{"formula": "hexagonal Ag1 Si1 Sr1", "sg": "No. 194", "case": "same cell size and shape as SrCuSi", "xc": "HISS", "remark": "doubtful: the average over energy may be far from the value at the Fermi level itself, and can even change the other way", "density of states within about 0.2 eV of the Fermi energy [states/eV per atom]": 0.314}
{"formula": "monoclinic Al2 In2 P3 Sb1", "sg": "No. 8", "xc": "SevenNet-l3i5 (machine-learned potential)", "formation enthalpy [eV atom⁻¹]": -0.3}
{"formula": "hexagonal ZrO", "sg": "P-62m", "case": "+0.8% uniaxial strain along [1-100]", "xc": "DFT-PBEsol", "remark": "without LO-TO splitting", "ω_max(Γ) [cm-1]": 528}
{"formula": "orthorhombic Ag1 Ge1 Y2", "sg": "No. 38", "xc": "DFT-PBEsol", "B_0 [GPa]": 78}
{"formula": "tetragonal Al3 Co1 Pt2", "sg": "No. 123", "xc": "MS0", "atomic volume [Å^3/atom]": 13}
{"formula": "Fe2P-type Pd₂Ge", "case": "biaxially strained by -1% in the (0001) plane", "xc": "LAK", "density of states within about 0.2 eV of the Fermi energy [states/eV per atom]": 0.225, "strain energy [meV/atom]": 1.373, "average of the two in-plane principal stresses (tension taken as positive) [GPa]": -1.262}
{"formula": "HfTiMo2", "sg": "Fm-3m", "xc": "SevenNet-0 (machine-learned potential)", "atomic volume [Å^3/atom]": 17}
{"formula": "rhombohedral Fe1 Li1 O6 Sn2", "sg": "No. 146", "xc": "vdW-DF-cx+U", "remark": "not the ground state", "magnetic moment per atom [μB per atom]": 0.5}
{"formula": "rhombohedral ordered SrS₀.₅Se₀.₅", "sg": "No. 166", "xc": "PET-OMAD-S (machine-learned potential)", "atomic volume [Å^3/atom]": 28}
{"formula": "orthorhombic Al1 Ga3 P3 Sb1", "sg": "No. 38", "xc": "vdW-DF2", "formation enthalpy [eV atom⁻¹]": -0.4}
{"formula": "orthorhombic C1 N1 Nb1 W1", "sg": "No. 51", "xc": "DFT-PBEsol", "λ": 0.266, "electron MFP at 300 K [nm]": 11.26}
{"formula": "trigonal Te6 Ti2 Zr1", "sg": "No. 162", "xc": "r²SCAN+rVV10", "elastic stiffness c33 [GPa]": 37.26, "elastic stiffness c44 [GPa]": 15.10, "polycrystalline Poisson's ratio ν (Hill average)": 0.227}
{"formula": "MnFe2Ga3", "sg": "Cmmm", "xc": "hybrid DFT (HSE06)", "density of states within about 0.4 eV of the Fermi energy [states/eV per atom]": 0.266, "highest spin moment of any atom [Bohr magnetons]": 3.857}
{"formula": "tetragonal Al2 Se4 Te1", "sg": "No. 87", "xc": "PET-MAD-S 1.6 (machine-learned potential)", "Hill shear modulus [GPa]": 20.64, "aggregate Young's modulus Y (VRH) [GPa]": 47.57, "elastic stiffness c11 [GPa]": 47.49, "elastic stiffness c12 [GPa]": -4.18, "elastic stiffness c13 [GPa]": 13.93, "elastic stiffness c33 [GPa]": 80.47}
{"formula": "monoclinic LaAs₂ (lanthanum diarsenide)", "sg": "No. 11", "xc": "hybrid DFT (HSE06)", "theoretical band gap [eV]": 0.0}
{"formula": "BaSnSb2O8", "sg": "P-3m1", "xc": "PBEsol+D3(BJ)", "effective mass of electrons [m0]": 0.34}